Compound, Symmetry, Theory, Ionisation energy by G0W0 [eV], Electron affinity by G0W0 at the most stable face [eV]
CdCl2 (0001), "P-3m1, trigonal", band alignment in G0W0 (on r2SCAN's bands), 9.80, 3.83